formula  system  method  remark  s-orbital spin population in the atom's PAW sphere [electrons]  α minus β p-electron population in the atom's PAW sphere [electrons]  local d spin magnetization in the PAW sphere [electrons]
InGaZnO4 quenched into the amorphous state at 270 K ps⁻¹  Zn atom (neighbours O at 1.92, 2.07, 2.07, 2.09 and 2.12 Å; nearest metal Zn at 3.02 Å; 4.39 Å from the defect) at interstitial H (charge 0; as H on metal; nearest metals Zn at 1.8 Å, Ga at 2.0 Å, Zn at 2.7 Å, In at 3.1 Å and Ga at 3.1 Å)  HSE06 on r2SCAN geometries  a learned potential made the glass; the structure isn't a minimum in HSE06; this form is never the stable one in HSE06  -0.001  0.001  0.003